DFT results

PBE0 run on TlEr₂TaW₂O₁₂ (C2/c, monoclinic) (remark: 4f moments left out) finished: net moment = 0.00 μB per atom
r2SCAN+rVV10 run on Rb₂Hg₆S₇ (P4₂nm, tetragonal) finished: net moment = 0.00 μB per atom